Computed values

| crystal | symmetry | system | theory | remark | result |
|---|---|---|---|---|---|
| low-cristobalite SiO2(101) carrying 4.9 single silanol (≡Si–OH) sites per nm² | - | etch step (*O)3SiF + H2O(g) + H2O(g) → (*O)2SiF(OH) + *OH + H2O(g) (H2O breaking the Si-O back bond, with a second H2O as the proton's relay), 1.63 nm² cell | r2SCAN+rVV10 | - | length of the new silicon–oxygen bond in the reaction product 1.62 Å; length of the new oxygen–hydrogen bond in the reaction product 0.96 Å |
| Si | P63/mmc | Ga on Si's site at the I3 (T2) stacking fault on (0001), charge -1 | r2SCAN (VASP) | not checked against measurements | E_seg at the site nearest the fault plane, negative for binding 0.007 eV |